| Crystal | Space group | Theory | Result |
|---|---|---|---|
| Sc3Zr3FeTe2 | P-62m | DFT-r2SCAN | ρ 6.09 g/cc |
| SrNb2As2 | I4/mmm | DFT-r2SCAN | bulk resistivity times mean free path along the axis where the product is largest 44.4 ×10⁻¹⁶ Ω m² |
| Ca3Pd4Bi2As2 | P-3m1 | DFT-r2SCAN | ΔEf -0.78 eV atom⁻¹ |
| Sc4RhAgAu2 | R-3m | DFT-r2SCAN | Sc-3d N(EF) per eV per Sc atom 0.82; Rh-4d N(EF) per eV per Rh atom 0.41; Ag-4d N(EF) per eV per Ag atom 0.066; Au-5d N(EF) per eV per Au atom 0.12 |
| Ca3In2Ge3 | Cmcm | DFT-HSE06 | calculated Eg 0.00 eV |
| Bi2O2(SO4) | C2/c | r2SCAN shifted to the HSE06 gap | RI (long-wavelength limit) 2.16; high-frequency dielectric constant 4.65; refractive index at a wavelength of 589 nm 2.22; optical birefringence (λ → ∞) 0.085; optical birefringence at 589 nm 0.095; Abbe number Vd 26 |
| RhPdPt4 | Fddd | DFT-r2SCAN | ⟨q_Bader⟩(Rh) 0.27 e; ⟨q_Bader⟩(Pd) 0.14 e; ⟨q_Bader⟩(Pt) -0.10 e |
| Nb2V3Mo | R-3m | DFT-r2SCAN | interband ε2 at 3 eV 19; interband ε2 at 5 eV 15 |
| La2MgPd4Ga3 | P-4m2 | DFT-r2SCAN | bulk resistivity times mean free path along the axis where the product is largest 23.1 ×10⁻¹⁶ Ω m² |
| CuCoF5 | Immm | r2SCAN+U shifted to the HSE06 gap | refractive index along the a axis at 589 nm 1.74; index of refraction for b-polarized light (589 nm) 1.60; real part of the refractive index for E ∥ c at 589 nm 2.36 |
| MgAl2O4 | Cmcm | r2SCAN shifted to the HSE06 gap | direct absorption onset at α = 1 μm⁻¹ 7.25 eV; calculated E_onset − Eg 0.12 eV; direct absorption onset at α = 10 μm⁻¹ 8.24 eV; direct optical absorption coefficient α at λ = 589 nm 0.00 per μm; ideal PCE at 0.5 μm absorber thickness (direct transitions only) 0.0 % |
| Na2AgUCl8 | P2/m | r2SCAN+U | ΔEf -1.69 eV atom⁻¹ |